First-principles data

BiCaPO6 (P312)
functional: DFT (PBEsol)
B0: 111 GPa